Calculated properties

| compound | space group | case | theory | remark | result | measured |
|---|---|---|---|---|---|---|
| Ti₆AgGa | P6̄m2 | - | r2SCAN | doubtful | phonon-limited basal-plane resistivity at 300 K 161.7 μΩ·cm; phonon-limited electrical resistivity ρc at 300 K 220.5 μΩ·cm; λ 0.923; mean free path le of conduction electrons at 300 K 0.982 nm | - |
| Si₃C | P4̄m2 | (001) plane strained biaxially by +1.6% | PBEsol | doubtful | phonon-limited basal-plane resistivity at 300 K 44.82 μΩ·cm; phonon-limited electrical resistivity ρc at 300 K 83.99 μΩ·cm; λ 0.135; mean free path le of conduction electrons at 300 K 16.57 nm | - |
| SrPdAs | P6₃/mmc | - | PBEsol | - | phonon-limited basal-plane resistivity at 300 K 27.57 μΩ·cm; mean free path le of conduction electrons at 300 K 4.018 nm | - |
| Hf₂MoCu | P4/mmm | using the Hf₂MoPt cell parameters | r2SCAN | - | phonon-limited basal-plane resistivity at 300 K 29.54 μΩ·cm; phonon-limited electrical resistivity ρc at 300 K 26.90 μΩ·cm; λ 0.654; mean free path le of conduction electrons at 300 K 3.591 nm | - |
| Hf₃ZrIn₂C₂ | P3m1 | - | r2SCAN | - | phonon-limited basal-plane resistivity at 300 K 9.699 μΩ·cm; phonon-limited electrical resistivity ρc at 300 K 53.91 μΩ·cm; λ 0.175; mean free path le of conduction electrons at 300 K 15.47 nm | - |
| BaNiSn₃ | I4mm | using the SrNiSn₃ cell parameters | r2SCAN | - | phonon-limited basal-plane resistivity at 300 K 16.73 μΩ·cm; phonon-limited electrical resistivity ρc at 300 K 23.80 μΩ·cm; λ 0.287; mean free path le of conduction electrons at 300 K 11.51 nm | - |
| Au₃Al | R3̄m | - | r2SCAN | - | phonon-limited basal-plane resistivity at 300 K 15.00 μΩ·cm; phonon-limited electrical resistivity ρc at 300 K 18.70 μΩ·cm; λ 0.474; mean free path le of conduction electrons at 300 K 10.92 nm | - |
| SrZn2Ag3 | P6/mmm | on the lattice of SrMg2Ag3 | r2SCAN | - | phonon-limited basal-plane resistivity at 300 K 21.61 μΩ·cm; phonon-limited electrical resistivity ρc at 300 K 9.162 μΩ·cm; λ 0.481; mean free path le of conduction electrons at 300 K 9.569 nm | - |
| YZrC₂ | P4/mmm | - | r2SCAN | - | phonon-limited basal-plane resistivity at 300 K 19.05 μΩ·cm; phonon-limited electrical resistivity ρc at 300 K 22.55 μΩ·cm; mean free path le of conduction electrons at 300 K 5.557 nm | - |
| ZrTi2VGe2 | P4mm | - | r2SCAN | - | phonon-limited basal-plane resistivity at 300 K 40.44 μΩ·cm; phonon-limited electrical resistivity ρc at 300 K 117.9 μΩ·cm; λ 0.526; mean free path le of conduction electrons at 300 K 2.484 nm | - |
| Ba | Im-3m | -3% biaxial strain in the (001) plane | PBEsol | - | phonon-limited basal-plane resistivity at 300 K 33.59 μΩ·cm; phonon-limited electrical resistivity ρc at 300 K 32.46 μΩ·cm; λ 0.298; mean free path le of conduction electrons at 300 K 8.363 nm | unstrained Ba (Im-3m): resistivity = 36 μΩ cm (293 K); unstrained Ba (bcc, Im-3m): resistivity = 34 μΩ cm (300 K) |
| Sc₂TeS | P6₃/mmc | (0001) plane strained biaxially by -2.4% | PBEsol | - | phonon-limited basal-plane resistivity at 300 K 17.46 μΩ·cm; phonon-limited electrical resistivity ρc at 300 K 28.90 μΩ·cm; λ 0.109; mean free path le of conduction electrons at 300 K 20.38 nm | - |
| TaTiN | P-3m1 | - | r2SCAN | - | phonon-limited basal-plane resistivity at 300 K 27.18 μΩ·cm; phonon-limited electrical resistivity ρc at 300 K 19.41 μΩ·cm; λ 0.350; mean free path le of conduction electrons at 300 K 8.115 nm | - |
| Ru₂Pt | P6̄2m | using the Ru₂Ni cell parameters | r2SCAN | - | phonon-limited basal-plane resistivity at 300 K 16.79 μΩ·cm; phonon-limited electrical resistivity ρc at 300 K 13.19 μΩ·cm; λ 0.551; mean free path le of conduction electrons at 300 K 4.422 nm | - |
| SrCu₂Al₃ | P6/mmm | using the SrAg₂Al₃ cell parameters | PBEsol | - | phonon-limited basal-plane resistivity at 300 K 16.74 μΩ·cm; phonon-limited electrical resistivity ρc at 300 K 12.45 μΩ·cm; λ 0.366; mean free path le of conduction electrons at 300 K 10.46 nm | - |
| MgHf₂C | P6₃/mmc | - | r2SCAN | - | phonon-limited basal-plane resistivity at 300 K 14.83 μΩ·cm; phonon-limited electrical resistivity ρc at 300 K 60.10 μΩ·cm; λ 0.270; mean free path le of conduction electrons at 300 K 8.412 nm | - |